First-principles data

MgO₄Sn₃ (space group C2/m, no. 12), 2D sheet, 2-layer slab; MVS; CBM depth below vacuum 3.27 eV
Bi₂Se₂Te (space group R3m, no. 160), 2D sheet, 2-layer slab; r2SCAN+rVV10 (remark: doubtful); CBM depth below vacuum 4.48 eV
BGa₃N₂P₂(112̄0) surface (space group P3m1, no. 156), d_slab = 6.7 Å; r2SCAN meta-GGA; CBM depth below vacuum 3.93 eV
Cu₂S₂SeSi(010) surface (space group Imm2, no. 44), d_slab = 5.5 Å; vdW-DF-cx; CBM depth below vacuum 4.05 eV
HgS₂Sn(001) surface (space group P1̄, no. 2), d_slab = 9.2 Å; GGA-PBEsol; CBM depth below vacuum 5.71 eV
InSbSnS (space group R3m), (11-20) surface, 4.8 Å film; r2SCAN+rVV10; CBM depth below vacuum 3.86 eV
BSe, 2D sheet; r2SCAN-L; CBM depth below vacuum 2.59 eV
Br₂CsI(112̄0) surface (space group R3̄m, no. 166), d_slab = 6.4 Å; r2SCAN+SOC; CBM depth below vacuum 4.02 eV
MoS₃SeW (space group Pmn2₁, no. 31), 2D sheet, 3-layer slab; HSE06+D3 (remark: doubtful); CBM depth below vacuum 4.72 eV
LiNaTe(010) surface (space group Pnma, no. 62), d_slab = 11.4 Å; r2SCAN meta-GGA; CBM depth below vacuum 2.18 eV
Rb4IrO4 (space group C2/m), (010) surface, 12.9 Å film; r2SCAN meta-GGA; CBM depth below vacuum 2.72 eV
Ca₂CdSb₂(110) surface (space group Pnma, no. 62), d_slab = 7.7 Å; GGA-PBEsol; CBM depth below vacuum 3.49 eV
ZrPt2S2Se4 (space group Cm), sheet, 1 layer; TASK (remark: doubtful); CBM depth below vacuum 4.59 eV
AgBa₂O₆Sb(100) surface (space group I4/m, no. 87), d_slab = 11.2 Å; DFT-LDA; CBM depth below vacuum 5.65 eV
F₆Li₂Sn(001) surface (space group P4₂/mnm, no. 136), d_slab = 13.8 Å; DFT-LDA; CBM depth below vacuum 3.87 eV
Cd₂Te₃Zn(010) surface (space group Cc, no. 9), d_slab = 6.7 Å; vdW-DF2; CBM depth below vacuum 4.24 eV